## hexagonal silicon(IV) oxide (SiO2) (space group P6_322, #182), aluminum substituting for silicon, 1 in 12
DFT (PBEsol) results
M_tot per cell: 1 Bohr magnetons
largest local magnetic moment (spin contribution): 0.127 Bohr magnetons

## rhombohedral strontium nitride chloride (Sr2NCl) (space group R-3m, #166), neutral chlorine vacancy defect, under +1% of biaxial strain in the (0001) plane, 28-atom cell
DFT (PBE) results
remark: doubtful
M_tot per cell: 0.000 Bohr magnetons
largest local magnetic moment (spin contribution): 0.000 Bohr magnetons

## tetragonal perovskite lead(II) titanate, bismuth substituting for titanium, 25% Bi
TASK results
M_tot per cell: 1 Bohr magnetons
largest local magnetic moment (spin contribution): 0.180 Bohr magnetons

## rhombohedral AlGaO3 (space group R32, #155), lead substituting for gallium, 1 in 8
mBJ results
M_tot per cell: 1 Bohr magnetons
largest local magnetic moment (spin contribution): 0.256 Bohr magnetons

## paraelectric antimony sulphoiodide (space group Pnma, #62), selenium substituting for iodine, 1 in 8
r2SCAN+D3(BJ) results
M_tot per cell: 0.999 Bohr magnetons
largest local magnetic moment (spin contribution): 0.397 Bohr magnetons

## hexagonal Mn3Zn2O8 (space group P6_3mc, #186), neutral interstitial zinc, 26-atom cell
DFT (PBE) results
M_tot per cell: 16 Bohr magnetons
largest local magnetic moment (spin contribution): 2.433 Bohr magnetons

## Na2Sr2CS (space group P-6), neutral C interstitial, 36-atom cell
DFT (PBEsol) results
remark: doubtful
M_tot per cell: 0.445 Bohr magnetons
largest local magnetic moment (spin contribution): 0.046 Bohr magnetons

## gallium monoselenide (GaSe), bromine substituting for selenium in a sheet, 1 in 18
DFT (PBE) results
remark: doubtful
M_tot per cell: 0.463 Bohr magnetons
largest local magnetic moment (spin contribution): 0.014 Bohr magnetons

## YSc2N3 (space group C2/m), C substituting for N (site 2 of 2), 1 in 15
r2SCAN meta-GGA results
remark: doubtful: the moment doesn't fit the electron count, so bands are partly filled on this k-mesh
M_tot per cell: 0.778 Bohr magnetons
largest local magnetic moment (spin contribution): 0.224 Bohr magnetons

## GeSb2Se4, arsenic substituting for selenium (next to 3 Sb) in a sheet, under +2.4% of biaxial strain in its plane, 6.25% As
rev-vdW-DF2 results
remark: doubtful
M_tot per cell: 0.999 Bohr magnetons

## rhombohedral NbTaLi2O6 (space group R3, #146), zinc substituting for lithium (site 1 of 2), 1 in 8
RPBE+U results
remark: doubtful
M_tot per cell: 0.000 Bohr magnetons
largest local magnetic moment (spin contribution): 0.000 Bohr magnetons

## hexagonal lanthanum sesquioxide (La2O3) (space group P6/mmm, #191), neutral lanthanum vacancy defect, under +2% of biaxial strain in the (0001) plane, 30-atom cell
DFT (PBEsol) results
remark: doubtful: the moment doesn't fit the electron count, so bands are partly filled on this k-mesh
M_tot per cell: 1.8 Bohr magnetons
largest local magnetic moment (spin contribution): 0.103 Bohr magnetons